Calculated properties

BaAgSn (space group P-6m2, no. 187) was studied in WC, where its near-Fermi-level density of states (DOS, window half-width ≈ 0.2 eV) equals 0.532 states/eV per atom and its mean Fermi speed equals 4.620 10⁵ m/s.

MnPt₅ (space group Cmmm, no. 65) was studied in r2SCAN+rVV10, where its near-Fermi-level density of states (DOS, window half-width ≈ 0.2 eV) equals 0.796 states/eV per atom, its electron spin polarization in an energy window around EF equals 20.49 % and its maximum spin magnetic moment on a single atom equals 4.138 μB.